Simulation summary

GdGeNiSi (Cmcm, no. 63)
functional: r2SCAN
minimum Ni–Si interatomic distance: 2.30 angstrom
minimum Ni–Ge interatomic distance: 2.32 angstrom
minimum Gd–Ge interatomic distance: 3.07 angstrom

V6Ru5Pt (Cmmm)
functional: r2SCAN
minimum V–Ru interatomic distance: 2.57 angstrom
minimum V–Pt interatomic distance: 2.64 angstrom